{"formula": "NaY3Se4", "sg": "R-3m", "xc": "r²SCAN", "density [g/cm³]": 5.10, "energy above competing phases [meV/atom]": 10, "cohesive energy [eV/atom]": 4.94, "states at Fermi level [per eV per atom]": 0.36}
{"formula": "Nb₁₂CdSb₃", "sg": "Fm3̄", "xc": "revTPSS", "density [g/cm³]": 9.08, "states at Fermi level [per eV per atom]": 1.32}
{"formula": "TiNb₂Al", "sg": "P4₂/mmc", "xc": "r²SCAN", "density [g/cm³]": 6.30, "energy above competing phases [meV/atom]": 51, "cohesive energy [eV/atom]": 5.52, "states at Fermi level [per eV per atom]": 1.11}
{"formula": "MnAg₃", "sg": "Imma", "xc": "r²SCAN", "density [g/cm³]": 9.32, "energy above competing phases [meV/atom]": 40, "cohesive energy [eV/atom]": 2.93, "states at Fermi level [per eV per atom]": 0.32}
{"formula": "Nb₃Cu", "sg": "P4/nmm", "xc": "r²SCAN", "density [g/cm³]": 8.58, "energy above competing phases [meV/atom]": 33, "cohesive energy [eV/atom]": 5.77, "states at Fermi level [per eV per atom]": 0.83}
{"formula": "YTiO₃", "sg": "Cc", "xc": "r²SCAN+U", "density [g/cm³]": 4.81, "energy above competing phases [meV/atom]": 43}
{"formula": "Bi₂OSe₂", "sg": "P4/nmm", "xc": "r²SCAN+rVV10", "density [g/cm³]": 8.22, "energy above competing phases [meV/atom]": 31, "cohesive energy [eV/atom]": 3.39}
{"formula": "Mg5In2Ga", "sg": "I4/mcm", "xc": "r²SCAN", "density [g/cm³]": 3.99, "energy above competing phases [meV/atom]": 43, "cohesive energy [eV/atom]": 2.13, "states at Fermi level [per eV per atom]": 0.42}